Simulation summary

Hf₂N₂Rh (I4/mmm) by r2SCAN → states at the Fermi level per eV per atom of its element (Rh 4d) 0.51, states at the Fermi level per eV per atom of its element (Hf 5d) 0.30, states at the Fermi level per eV per atom of its element (N 2p) 0.038
Al₃Ba₅Ga₂Pb (P-6m2) by r2SCAN → states at the Fermi level per eV per atom of its element (Ba 5d) 0.19, states at the Fermi level per eV per atom of its element (Ga 4s) 0.023, states at the Fermi level per eV per atom of its element (Ga 4p) 0.30, states at the Fermi level per eV per atom of its element (Al 3p) 0.18, states at the Fermi level per eV per atom of its element (Pb 6s) 0.002, states at the Fermi level per eV per atom of its element (Pb 6p) 0.36
half-Heusler MgPtSb (F-43m) by r2SCAN → states at the Fermi level per eV per atom of its element (Pt 5d) 0.29, states at the Fermi level per eV per atom of its element (Sb 5s) 0.043, states at the Fermi level per eV per atom of its element (Sb 5p) 0.65
C₂Sc₂Zr (R-3m) by r2SCAN → states at the Fermi level per eV per atom of its element (Sc 3d) 0.58, states at the Fermi level per eV per atom of its element (Zr 4d) 0.35, states at the Fermi level per eV per atom of its element (C 2p) 0.077
PuNi3-type Fe₃Gd by r2SCAN → states at the Fermi level per eV per atom of its element (Gd 5d) 0.32, states at the Fermi level per eV per atom of its element (Gd 4f) 0.010, states at the Fermi level per eV per atom of its element (Fe 3d) 0.58
Co₁₂Mn₅Y₂ (R-3m) by r2SCAN → states at the Fermi level per eV per atom of its element (Y 4d) 0.27, states at the Fermi level per eV per atom of its element (Mn 3d) 0.23, states at the Fermi level per eV per atom of its element (Co 3d) 0.40
Au₃La₂Sn₆ (I4mm) by r2SCAN → states at the Fermi level per eV per atom of its element (La 5d) 0.64, states at the Fermi level per eV per atom of its element (La 4f) 0.13, states at the Fermi level per eV per atom of its element (Au 5d) 0.10, states at the Fermi level per eV per atom of its element (Sn 5s) 0.053, states at the Fermi level per eV per atom of its element (Sn 5p) 0.36
Mn₂Se₆Tl₃Zr (C2/m) by r²SCAN+rVV10 → states at the Fermi level per eV per atom of its element (Tl 6s) 0.095, states at the Fermi level per eV per atom of its element (Tl 6p) 0.055, states at the Fermi level per eV per atom of its element (Mn 3d) 0.33, states at the Fermi level per eV per atom of its element (Zr 4d) 0.19, states at the Fermi level per eV per atom of its element (Se 4p) 0.39
Cu₂PrSn₂ (P4/nmm) by r2SCAN → states at the Fermi level per eV per atom of its element (Pr 5d) 0.56, states at the Fermi level per eV per atom of its element (Cu 3d) 0.10, states at the Fermi level per eV per atom of its element (Sn 5s) 0.050, states at the Fermi level per eV per atom of its element (Sn 5p) 0.32
Mg₇Zn₃ (C2/m) by r2SCAN → states at the Fermi level per eV per atom of its element (Zn 3d) 0.005
Cd3InCr8S16 (R3m) by r2SCAN → states at the Fermi level per eV per atom of its element (Cd 4d) 0.003, states at the Fermi level per eV per atom of its element (In 5s) 0.30, states at the Fermi level per eV per atom of its element (In 5p) 0.19, states at the Fermi level per eV per atom of its element (Cr 3d) 0.51, states at the Fermi level per eV per atom of its element (S 3p) 0.097
Ca₃Ge₃Zn₂ (Cmcm) by r2SCAN → states at the Fermi level per eV per atom of its element (Ca 3d) 0.083, states at the Fermi level per eV per atom of its element (Zn 3d) 0.003, states at the Fermi level per eV per atom of its element (Ge 4s) 0.013, states at the Fermi level per eV per atom of its element (Ge 4p) 0.060
Ba₃La₂Te₆Y (C2/m) by r²SCAN+rVV10 → states at the Fermi level per eV per atom of its element (Ba 5d) 0.54, states at the Fermi level per eV per atom of its element (La 5d) 1.14, states at the Fermi level per eV per atom of its element (La 4f) 0.17, states at the Fermi level per eV per atom of its element (Y 4d) 0.97, states at the Fermi level per eV per atom of its element (Te 5s) 0.003, states at the Fermi level per eV per atom of its element (Te 5p) 0.063
Ba₃S₇Ta₂ (Cmmm) by r²SCAN+rVV10 → states at the Fermi level per eV per atom of its element (Ba 5d) 0.078, states at the Fermi level per eV per atom of its element (Ta 5d) 1.00, states at the Fermi level per eV per atom of its element (S 3p) 0.096
Cu₁₆MgY₂ (R3m) by r2SCAN → states at the Fermi level per eV per atom of its element (Y 4d) 1.08, states at the Fermi level per eV per atom of its element (Cu 3d) 0.12
GaZnZr₂ (P4/mmm) by r2SCAN → states at the Fermi level per eV per atom of its element (Zr 4d) 1.21, states at the Fermi level per eV per atom of its element (Zn 3d) 0.012, states at the Fermi level per eV per atom of its element (Ga 4s) 0.017, states at the Fermi level per eV per atom of its element (Ga 4p) 0.27